transition-state theory on rev-vdW-DF2//r2SCAN+rVV10 run on pristine TiN(100), reaction Mo(CO)6 → Mo(CO)5* + CO* at a full inhibitor layer of butylphosphonic acid (bound by BuPO3H2 → PC4H10O3* + ½ H2; 5.6 per nm²), less one molecule per cell,, 1.78 nm² cell, gas at 10 Pa (remark: not checked against measurements; a surface atom is drawn up, over an unknown barrier; from a constrained structure, not a true saddle; its electronic state is in doubt; the final products' energy is unknown; with estimated vibrations) finished: log10 of the net rate per site in s⁻¹, ignoring competing reactions (150 °C) = -71.6, log10 of the net rate per site in s⁻¹, ignoring competing reactions (250 °C) = -58.3, log10 of the net rate per site in s⁻¹, ignoring competing reactions (350 °C) = -49.3
transition-state theory on optB88-vdW//r2SCAN+rVV10 run on Cu(111) (clean surface), reaction Ru(EtCp)(dmpd) → Ru(dmpd)* + EtCp* (Ru(EtCp)(dmpd) = (2,4-dimethylpentadienyl)(ethylcyclopentadienyl)ruthenium) at a full inhibitor layer of butanethiol (bound by BuSH → C4H9S* + ½ H2; 6.1 per nm²), 1.48 nm² cell, gas at 10 Pa (remark: not checked against measurements; a surface atom is drawn up, over an unknown barrier; from a constrained structure, not a true saddle; its electronic state is in doubt; the final products' energy is unknown; with estimated vibrations) finished: log10 of the net rate per site in s⁻¹, ignoring competing reactions (150 °C) = -40.6, log10 of the net rate per site in s⁻¹, ignoring competing reactions (250 °C) = -33.1, log10 of the net rate per site in s⁻¹, ignoring competing reactions (350 °C) = -28.0
transition-state theory on HSE06-D3(BJ)//r2SCAN+rVV10 run on pristine amorphous HfO2, reaction Ru(PhEt)(Et-chd) → Ru(PhEt)* + Et-chd (Ru(PhEt)(Et-chd) = (1-ethyl-1,4-cyclohexadiene)(ethylbenzene)ruthenium), 1.19 nm² cell, gas at 10 Pa (remark: r2SCAN+rVV10 missed its lab check on sticking probabilities; a lower path may exist; crowded by its periodic images; one patch of a glass that a learned potential made) finished: log10 of the net rate per site in s⁻¹, ignoring competing reactions (150 °C) = -2.2, log10 of the net rate per site in s⁻¹, ignoring competing reactions (250 °C) = 1.1, log10 of the net rate per site in s⁻¹, ignoring competing reactions (350 °C) = 3.2, log10 of the net rate per site in s⁻¹, ignoring competing reactions (450 °C) = 3.4
transition-state theory on rev-vdW-DF2//r2SCAN+rVV10 run on wz-CoO(0001) with 5.7 bridging OH nm⁻², as a model of the native oxide on cobalt, reaction [C4H9O3P]H* + Ru(EtCp)2 → [C4H9O3P]Ru(EtCp)* + EtCpH (Ru(EtCp)2 = bis(ethylcyclopentadienyl)ruthenium) at a full inhibitor layer of butylphosphonic acid (bound by BuPO3H2 → PC4H10O3* + H*; 2.8 per nm²), 1.40 nm² cell, gas at 10 Pa (remark: not checked against measurements; an unconfirmed saddle; the product can fall back, so it assumes a further step that takes 1 s; the separated products may be too high; this method nearly closes the oxide's gap; with estimated vibrations) finished: log10 of the net rate per site in s⁻¹, ignoring competing reactions (150 °C) = -15.4, log10 of the net rate per site in s⁻¹, ignoring competing reactions (250 °C) = -11.6, log10 of the net rate per site in s⁻¹, ignoring competing reactions (350 °C) = -9.1